First-principles data

Crystal  Symmetry  Case  Theory  Remark  Result  experimental value
Ti3C2P  P63/mmc  (11-20) surface  DFT-r2SCAN  on (11−20), with the saddle 0.29 eV below the gas  kinetic barrier to dissociative adsorption of H$_{2}$ gas with the r2SCAN meta-GGA 0 eV  -
Ta$_{2}$Ni$_{3}$Rh$_{3}$  Amm2  -  DFT-r2SCAN  -  ΔH$_{f}$ -0.48 eV/atom  -
(20$\bar{3}$)-oriented Pd$_{5}$Ge surface  C2/m  -  RPBE  -  surface energy 1.12 J/m^2  -
NiSnO$_{3}$  R$\bar{3}$  -  DFT-HSE06  -  calculated band gap 3.51 eV  -
Cs$_{2}$SnAs$_{2}$Se$_{6}$  P$\bar{3}$  -  G₀W₀@r²SCAN  -  quasi-particle gap from single-shot GW 1.06 eV  -
LaSb$_{3}$O$_{9}$  Cmcm  -  DFT-HSE06  -  calculated direct band gap 3.60 eV; theoretical density 6.29 g/cm³; energy relative to competing phases -62 meV atom⁻¹  -
SrZn$_{2}$As$_{2}$  P$\bar{3}$m1  wavelength: 589  HSE06 with independent particles, at long wavelengths  -  static refractive index (HSE06, independent-particle approximation) 3.09; HSE06 independent-particle birefringence in the long-wavelength limit 0.014  -
BaZnGa  P-6m2  -  r²SCAN+rVV10  -  elastic shear modulus 14 GPa; elastic modulus 38 GPa  -
Sc$_{6}$Mg$_{2}$C  Fm$\bar{3}$m  -  r²SCAN+rVV10  -  calculated band gap 0.00 eV  -
3R-AgInO$_{2}$  -  -  DD-r²SCANH with spin-orbit coupling  -  calculated band gap 2.20 eV  band gap 1.92 eV (α, delafossite)
KAgBi$_{2}$O$_{4}$  C2  -  DFT-HSE06  -  calculated band gap 2.13 eV  -
(112)-oriented Ho$_{6}$TlGa$_{2}$ surface  Immm  -  DFT-r2SCAN  -  surface energy 1.28 J/m^2  -
BiS$_{2}$  C2/m  tantalum substituting for bismuth  the study of a defect (r²SCAN+rVV10, against HSE06's band edges)  -  formation energy of the defect with the Fermi level at mid-gap, under growth conditions that favour it 2.16 eV  -
(001)-oriented Pt$_{5}$ZnAs surface  P4/mmm  -  r²SCAN+rVV10  -  work function φ 5.32 eV  -
(111)-oriented Fe$_{6}$SiB$_{2}$ surface  Immm  -  RPBE  -  DFT (RPBE) adsorption energy for H* -0.569 eV  -
Mn15Ni16Ru  Fm-3m  (100) surface  DFT-r2SCAN  -  surface energy 2.18 J/m^2  -